First-principles data

Ge substituting for In near the a-HfO2/a-In3GaZn2O8 interface, 0.7 Å into the amorphous In3GaZn2O8 from interface 2, at a site bonded to 6 O
functional: DFT-r2SCAN
remark: one site in one model; shallow levels aren't counted
equilibrium charge state over the entire bandgap of amorphous In3GaZn2O8: 1 e

In substituting for Al near the a-Al2O3/a-In3GaZn2O8 interface, 4.5 Å into the amorphous Al2O3 from interface 2, at a site bonded to 5 O
functional: DFT-HSE06
remark: one site in one model; shallow levels aren't counted
equilibrium charge state over the entire bandgap of amorphous In3GaZn2O8: 0.00 e